DFT results

Al1 Au1 Eu1 in Pnma, No. 62 was studied in r2SCAN, where its ΔHf equals -0.7 eV per atom.
Within r²SCAN+rVV10, TlGeI3 in Pnma is found to have a ΔHf of -0.5 eV per atom.
Cu1 Hf1 Ni1 Si2 in I-4m2, No. 119 was studied in r2SCAN, where its ΔHf equals -0.6 eV per atom.
Within r²SCAN+rVV10, Bi3 Sn4 in R-3m, No. 166 is found to have a ΔHf of 0.1 eV per atom.
Within r²SCAN+rVV10, H1 Se1 Ta1 in P-3m1, No. 164 is found to have a ΔHf of -0.6 eV per atom.
Ag1 O9 Pu2 Tl3 in P-3m1, No. 164 was studied in r²SCAN+U, where its ΔHf equals -1.6 eV per atom.
Y2Rh3Ge5 in Ibam was studied in r2SCAN, where its ΔHf equals -0.8 eV per atom.
F8 Hg3 Tl2 in C2/m, No. 12 was studied in r2SCAN, where its ΔHf equals -1.7 eV per atom.
Ce2 Cs3 Sc1 Te6 in C2/m, No. 12 was studied in r²SCAN+rVV10, where its ΔHf equals -1.6 eV per atom.
Within r2SCAN, F12 La1 Rb2 Zn3 in R-3m, No. 166 is found to have a ΔHf of -3.0 eV per atom.
Within r²SCAN+rVV10, As2 Ba2 Ti1 in Ibam, No. 72 is found to have a ΔHf of -1.2 eV per atom.
Within r2SCAN, La2 Mn1 P4 Rh3 in P-4m2, No. 115 is found to have a ΔHf of -1.2 eV per atom.
Within r2SCAN, Co1 Hf5 Zn4 in P4/mmm, No. 123 is found to have a ΔHf of -0.3 eV per atom.
Ir2 Mo1 Ti3 in P4/mmm, No. 123 was studied in r2SCAN, where its ΔHf equals -0.7 eV per atom.
Within r²SCAN+rVV10, ordered CdTe0.75S0.25 in Pmn2_1, No. 31 is found to have a ΔHf of -0.6 eV per atom.
Within r2SCAN, Co1 Mn2 Si1 in I4/mmm, No. 139 is found to have a ΔHf of -0.3 eV per atom.
Within r2SCAN, Fe2 Ga1 Mn1 in P4/mmm, No. 123 is found to have a ΔHf of -0.1 eV per atom.
Ac1 Ge2 Ir1 Ru1 in I-4m2, No. 119 was studied in r2SCAN, where its ΔHf equals -0.8 eV per atom.
Ca4ScGa5 in P4/mmm was studied in r2SCAN, where its ΔHf equals -0.5 eV per atom.
Au4 Mg5 Ni1 in P4/mmm, No. 123 was studied in r2SCAN, where its ΔHf equals -0.5 eV per atom.
Cl6 Cr1 Sr2 in P2_1/c, No. 14 was studied in r²SCAN+U+rVV10, where its ΔHf equals -2.4 eV per atom.
As2 Eu3 S8 in R-3c, No. 167 was studied in r²SCAN+rVV10, where its ΔHf equals -1.2 eV per atom.
Within r2SCAN, Au12 In3 Mn1 in P4/mmm, No. 123 is found to have a ΔHf of -0.1 eV per atom.
Within r²SCAN+rVV10, Rb2USe2Br2 in I4/mmm is found to have a ΔHf of -1.7 eV per atom.
Within r2SCAN, Pt2 Sr1 Zn2 in I4/mmm, No. 139 is found to have a ΔHf of -0.8 eV per atom.
RbRuF6 (rubidium hexafluororuthenate(V)) in R-3m, No. 166 was studied in r2SCAN, where its ΔHf equals -2.4 eV per atom.
Y3Mg3RhIr2 in P-62m was studied in r2SCAN, where its ΔHf equals -0.7 eV per atom.
NaVIO6 in P312 was studied in r2SCAN, where its ΔHf equals -1.4 eV per atom.
Within r²SCAN+U, Cs3WCl2F6 in C2/m is found to have a ΔHf of -2.7 eV per atom.
Ca2 Cl6 Mg1 in C2/m, No. 12 was studied in r²SCAN+rVV10, where its ΔHf equals -2.6 eV per atom.
ordered Sr0.5Ca0.5F2 in P4/mmm, No. 123 was studied in r2SCAN, where its ΔHf equals -4.2 eV per atom.
Within r2SCAN, Cr3 Cu1 Pd12 in P4/mmm, No. 123 is found to have a ΔHf of -0.1 eV per atom.